DFT results

Formula & Space group & Case & Functional & Remark & Result \\
\hline
orthorhombic disilicon dinitride oxide (Si$_2$N$_2$O) & Cmc2$_1$ & N-vacancy-assisted migration of N-site As, orthorhombic, q=+1 & HSE06 & Of the many placings with an O atom on a site of N, only 15 close ones were among the starts; Another path has a saddle only 0.04 eV above this one's top, with an r2SCAN gap of just 0.7 eV & migration energy barrier E$_m$ parallel to the (1 0 0) plane 5.40 eV; maximum saddle-point energy of jumps in which the solute moves 4.25 eV \\
BN & P63/mmc & O migration by the vacancy mechanism, hexagonal, on N's site, paired with a vacancy of N, charge +2 & r²SCAN & The guest and the vacancy have formal charges of one sign, so they may repel, and be kept together only by the definition; only the highest hops were relaxed with spin polarisation & energy barrier for migration in at least the [1 0 0] direction 5.36 eV \\